DFT results

compound & space group & case & method & remark & surface energy [J/m²] \\
\hline
(010) Sr2PbO4-type Mn$_2$GeO$_4$ surface & - & 13.9 Å thin film & rigid-ion Morse (force field) & not the ground state & 1.62 \\
(11$\bar{2}$0) BiSnIn$_2$Au surface & P3m1 & 4.5 Å thin film & r2SCAN & - & 0.40 \\
(10$\bar{1}$1) Ni$_6$YGe$_6$ surface & P6/mmm & 7.7 Å thin film & r2SCAN+rVV10 & doubtful: it includes the strain energy of another functional's geometry & 1.51 \\
(100) Sn$_2$NiAuBa surface & P4/nmm & 4.7 Å thin film & HISS+SOC & doubtful: it includes the strain energy of another functional's geometry & 0.67 \\
MoCo3Ni4 & I4/mmm & (100) surface, 3.5 Å film & HSE06 & doubtful: it includes the strain energy of another functional's geometry & 2.01 \\
schreibersite (NiFe$_2$P) & - & (100) face, 8.9 Å thin film & LDA & doubtful: it includes the strain energy of another functional's geometry & 2.90 \\
(110) NiRuSc$_2$ surface & P4/mmm & 11.2 Å thin film & PET-OMat-S (machine-learned potential) & - & 1.60 \\
(101) Au$_5$YLa$_4$ surface & P4/mmm & 14.4 Å thin film & PBEsol & - & 1.11 \\
SrPd2Sb & Pnma & (100) surface, 7.8 Å film & r2SCAN & - & 1.01 \\
(010) Al$_6$Ni$_5$Ru surface & Cmmm & 6.1 Å thin film & r2SCAN & - & 1.84 \\
(101) Mo$_4$WNb$_5$ surface & P4/mmm & 6.3 Å thin film & r2SCAN & - & 3.23 \\
TaCu2Zn3 & P4/mmm & (110) surface, 6.0 Å film & r2SCAN+SOC & doubtful: it includes the strain energy of another functional's geometry & 1.81 \\
(010) VCsCl$_6$ surface & C2/m & 13.8 Å thin film & r2SCAN+SOC & doubtful: it includes the strain energy of another functional's geometry & 0.05 \\
(100) NpAs$_2$ surface & P4/nmm & 5.9 Å thin film & PBEsol & - & 1.49 \\
(11$\bar{2}$0) ZnLaSi surface & P$\bar{6}$m2 & 23.0 Å thin film & r2SCAN & - & 1.37 \\
(001) Al$_2$NiLu surface & Cmcm & 6.8 Å thin film & BLYP & doubtful: it includes the strain energy of another functional's geometry & 1.34 \\
Sr4RhPt & C2/c & (001) surface, 8.3 Å film & vdW-DF2 & doubtful: it includes the strain energy of another functional's geometry & 0.58 \\
(10$\bar{1}$0) AlGa$_2$Y$_6$ surface & P$\bar{6}$2m & 13.5 Å thin film & PBEsol & - & 1.07 \\
RbSbTe2 & R3m & (11-20) surface, 4.4 Å film & HISS & doubtful: it includes the strain energy of another functional's geometry & 0.10 \\
V4GeSiN2 & P-6m2 & (11-20) surface, 4.4 Å film & r2SCAN & - & 1.96 \\
(100) MoZrN surface & P4/nmm & 8.0 Å thin film & PBEsol & - & 3.15 \\
TiMo2 & I4/mmm & (110) surface, 11.0 Å film & PBEsol & - & 2.73 \\
(100) GaInN$_2$ surface & Pmc2$_1$ & 8.3 Å thin film & HSE06 & - & 1.57 \\
Ca2LaIr & Pnma & (010) surface, 14.4 Å film & mBEEF & doubtful: it includes the strain energy of another functional's geometry & 0.53 \\